A neutral germanium-on-sulfur antisite (Ge$_{\mathrm{S}}$) (site 1 of 2) in Ge$_4$S$_2$SeTe (space group R3m) (32 atoms per supercell, pure elements as reference) was studied in PET-MAD-S 1.6 (machine-learned potential), where its formation energy equals 1.56 eV.
Fe4Pd3Pt2 (space group Imm2) was studied in HISS (remark: doubtful: the cells may differ in a second way, such as a distortion that only some of them made, so their differences needn't come from the stated change), where its largest spin moment on one atom equals 3.651 μB.
ordered Sc$_2$Te$_{0.5}$Se$_{2.5}$ (space group C2) was studied in B1WC (remark: doubtful: it includes the strain energy of another functional's geometry), where its energy of mixing from Sc2Te3 and Sc2Se3 in the R-3c structure equals 15.01 meV/atom.
Within HSE06 hybrid DFT, TiRb$_2$BrCl$_5$ (space group I4mm) is found to have a formation energy of -1.90 eV per atom.
A neutral zinc-on-platinum antisite (Zn$_{\mathrm{Pt}}$) (site 3 of 3) in Zn$_2$PdPt$_5$ (space group Pbam) (32-atom supercell) was studied in DFT-LDA, where its density of states within about 0.4 eV of the Fermi level equals 0.765 states/eV per atom.
Iron replacing zinc (Fe$_{\mathrm{Zn}}$) (site 3 of 6) in ordered ZnS$_{0.125}$Se$_{0.875}$ (space group P1) (on 1 of 24 sublattice sites) was studied in HSE06 hybrid DFT, where its calculated widest gap near the Fermi level equals 2.410 eV, its calculated gap between filled and empty levels equals 2.410 eV, its net spin moment of the cell equals 4 μB and its largest spin moment on one atom equals 3.588 μB.
O substituting for N in Ti4InGeN2 (space group P-6m2) (1 in 8) was studied in HSE06 hybrid DFT (remark: doubtful: it includes the strain energy of another functional's geometry), where its substitution energy equals -0.66 eV.
Within DFT (PBEsol), the (11-20) surface of HfZrAsP (space group R3m) (3.7 Å film) is found to have a calculated band gap of 0.00 eV.
the (1 1 0) K$_2$RbH$_2$F surface (space group I4/mmm) (5.6-Å-thick slab) was studied in HSE06 hybrid DFT, where its distance between the film's outermost nuclei equals 2.944 Å and its shortest distance between two atoms equals 2.762 Å.
Within DFT (PBEsol), the (010) surface of HfTiNiSi3 (space group Amm2) (3.7 Å film) is found to have a mean distance to the nearest neighbour of 2.405 Å, a distance between the film's outermost nuclei of 3.128 Å and a shortest distance between two atoms of 2.247 Å.
Cd4MgSTe4 (space group P1) was studied in PET-OMat-S+D3(BJ) (machine-learned potential), where its volume equals 32.1 Å³ per atom.
Within DFT (PBEsol), the (001) surface of Nb6Mo5Cu (space group Immm) (6.7 Å film) is found to have a surface energy of 2.97 J/m².
the (0 0 1) Ga$_2$Ti$_3$N surface (space group P4$_1$32) (10.2-Å-thick slab) was studied in DFT (PBEsol), where its calculated band gap equals 0.00 eV.
Within BEEF-vdW, the (001) surface of BaNiSi (space group Cmce) (15.0 Å film) (remark: doubtful: it includes the strain energy of another functional's geometry) is found to have a surface energy of 1.09 J/m².
Within r2SCAN meta-GGA, the (10$\bar{1}$1) Ca$_2$RaSb$_2$ surface (space group P$\bar{3}$m1) (11.9-Å-thick slab) is found to have a surface energy of 0.40 J/m².
Within HSE12s, the (1 0 0) CuPdHfSi$_2$ surface (space group I$\bar{4}$m2) (3.8-Å-thick slab) is found to have a calculated band gap of 0.00 eV.